DFT results

According to r2SCAN+rVV10, a surface N atom (bonded to H and Si, and to Si of the adsorbate; level with the adsorbate-free surface's top heavy atom) beside the adsorbed product of the step N-H* + SiMe3(NMe2) → N-SiMe3* + HNMe2 on NH2-terminated α-cristobalite SiO2(101) (4.9 NH2/nm²) (adsorbate coverage of 0.61 per nm²) (remark: one of several forms of this termination; the surface is metastable, as it has a lower form; the product may have lower forms) has a d_N-H of 1.02 Å, a d_N-Si of 1.70 Å and an interatomic distance of the N-Si bond (substrate to adsorbate) of 1.74 Å.
According to r2SCAN+rVV10, a surface N atom (bonded to H and Si, and to Si of the adsorbate; donating an H bond to N; level with the adsorbate-free surface's top heavy atom) beside the adsorbed product of the step N-SiHCl2* + NH3 → N-SiHCl(NH2)* + HCl (earlier: SiHCl3 binds at N-H and loses Cl as HCl) on β-Si3N4(0001) (6.0 NH2/nm², 6.0 NH/nm²) (adsorbate coverage of 0.67 per nm²) (remark: the product may have lower forms) has a d_N-H of 1.02 Å, a d_N-Si of 1.73 Å, an interatomic distance of the N-Si bond (substrate to adsorbate) of 1.68 Å and a hydrogen-bond distance from the donated H to the N acceptor of 1.93 Å.